At the r²SCAN level, monoclinic Cl6 Cs1 Fr2 K3 (C2/m) shows an average distance from the Cl site to its 6 nearest neighbors of 3.354 Å.
According to r²SCAN, tetragonal Nb1 Sb2 Sn2 Zr1 (P4mm) has a density of states N(E) averaged over approximately E$_{F}$ ± 0.2 eV of 0.300 states/eV per atom.
According to r2SCAN+D3(BJ)-ATM, tetragonal Ga3 N8 Sc5 (P4mm) (remark: doubtful) has an average electron effective mass of 0.30 m_e.
At the BEEF-vdW level, rhombohedral Mg1 P2 Rb4 (R$\bar{3}$m) shows an E$_{f}$ of -0.34 eV per atom.